DFT (r2SCAN) gives HfSi (Cmcm, No. 63) a ρ(300 K) of 12 μΩ cm.
DFT (r2SCAN) predicts that In2TeSe (R3m, No. 160) has a lightest principal electron mass of 0.109 mₑ, a maximum directional electron effective mass of 0.157 mₑ, an electron effective mass for density of states calculations of 0.131 mₑ, an energy of the next band above the CBM at the same k-point, relative to the CBM of 1.97 eV, an effective hole mass m_h* along the direction of smallest mass of 0.13 mₑ and a hole effective mass in the heaviest direction of 1.736 mₑ.
DFT (r2SCAN) gives ScMgRhPt (P42/mmc, No. 131) a phonon-limited resistivity at 300 K along the most conductive direction (r2SCAN) of 5.47 μΩ cm.
DFT (r2SCAN) predicts that Ni2Zn3Ge (Fd-3m, No. 227) has a volume of 13 Å^3/atom.
r2SCAN+rVV10 predicts that LiRaF3 (R-3m, No. 166) has a total magnetic moment per atom of 0.0 μB per atom.
DFT (PBE) gives Na3Li2Bi4 (I4/mmm, No. 139) a total magnetic moment per atom of 0.0 μB per atom.
r2SCAN+rVV10 predicts that Na5O2Cl (Cmmm) has a volume of 18 Å^3/atom.
r2SCAN+rVV10 predicts that PbSn2As3 (C2/m, No. 12) has a density of 6.54 g/cc, an energy relative to competing phases of 81 meV atom⁻¹, a cohesive energy of 3.22 eV/atom and a total density of states (TDOS) at E_F of 0.06 per eV per atom.